Simulation summary

* Al2O3 (space group P63/mmc), neutral Al vacancy (5-fold site), 40-atom cell: LDA calculated largest gap near EF 3.994 eV, calculated energy gap between occupied and unoccupied states 0.000 eV; vs experiment: undoped Al2O3 (phase not stated): band gap = 9.0 eV (approximate)